First-principles data

BEEF-vdW predicts that MnPb₃O₈ (space group R-3m) (remark: doubtful: it relaxed to a cell whose proportions differ from the given one's by over 8%) has a cell volume per atom of 14.8 A^3/atom.
PBEsol gives LiAgIn₂Se₄ (space group I-4) ((100) plane strained biaxially by -1%) a cell volume per atom of 26.4 A^3/atom.
HSE06 gives B2 NiTi (under an applied pressure of 4 GPa) a DOS within ~0.2 eV of E_F of 0.695 states/eV per atom and a Fermi velocity averaged over the Fermi surface of 5.795 10⁵ m/s.
PBEsol gives Cu₄In₃Bi (space group Cm) a cell volume per atom of 18.8 A^3/atom.
TM predicts that MgPtNiIn (space group F-43m) (at 6 GPa) has a cell volume per atom of 14.8 A^3/atom.
MACE-MPA-0 (machine-learned potential) gives ordered Ba₀.₈Ca₀.₂O (space group I4/m) a C44 of 34.95 GPa, a Poisson's ratio from the Hill-averaged bulk and shear moduli of 0.262, a v_L (polycrystal) of 4.600 km s⁻¹, a speed of sound (shear waves, polycrystal) of 2.612 km s⁻¹ and a Debye temperature from elastic constants of 316.9 K.
TM predicts that MgHg7Te8 (space group I-42m) (remark: doubtful: it includes the strain energy of another functional's geometry) has a formation energy from the elements of -0.16 eV/atom.
PET-OMat-S (machine-learned potential) gives SrMgZnSi₂ (space group P4/nmm) an energy relative to the I-4m2 ordering of -13.20 meV/atom.
rev-vdW-DF2 predicts that Sn₂As₂Se₅ (space group P-3m1) (remark: without LO-TO splitting) has a maximum zone-center phonon frequency (no LO-TO splitting) of 208 cm⁻¹.
LDA gives HfMnIrGe (space group F-43m) (in the TiMnIrGe lattice) a highest spin moment of any atom of 0.000 μB, a Poisson's ratio from the Hill-averaged bulk and shear moduli of 0.346, a v_L (polycrystal) of 5.721 km s⁻¹, a speed of sound (shear waves, polycrystal) of 2.778 km s⁻¹ and a Debye temperature from elastic constants of 397.4 K.
r2SCAN predicts that CGeSi₃ (space group C2/m) has a DOS within ~0.2 eV of E_F of 0.094 states/eV per atom.
MS1 predicts that Nb₇Sn (space group I4/mmm) has a formation energy from the elements of -0.08 eV/atom.